First-principles data

Q: What does r2SCAN+D3(BJ)-ATM give for ThZrTiO₆ (space group Cm) (remark: doubtful: it includes the strain energy of another functional's geometry)?
A: The mixing enthalpy with respect to C2/m ThTi₂O₆ and C2/m ThZr₂O₆ is 13.20 meV atom⁻¹.